DFT results

We ran r²SCAN+SOC on the tetragonal Mg8Bi(100) surface [I4/mmm, #139] (14.6 Å film) and found that its work function Φ is 3.50 eV.